Q: What does PET-OMat-S (machine-learned potential) give for Tl2NiH4 [I4/mmm, tetragonal]?
A: The frequency of the lowest Γ-point optical mode (negative values denote imaginary frequencies) is -65.90 1/cm.

Q: What does LAK give for Tl3SeO4F [I4/mcm, tetragonal] (remark: doubtful)?
A: The CBM effective mass is 0.73 m₀.